Simulation summary

With HSE, we obtain for Cᵢ in GaAlSb₂ (P4̄m2, no. 115) (alloy with ordered site occupancies) a distance from the C atom to its nearest neighbour, Al (charge +1) of 1.94 Å, a distance from the C atom to its nearest neighbour, Al (charge 0) of 1.93 Å, a distance from the C atom to its nearest neighbour, Ga (charge -1) of 2.00 Å and a distance from the C atom to its nearest neighbour, Ga (charge -2) of 1.97 Å.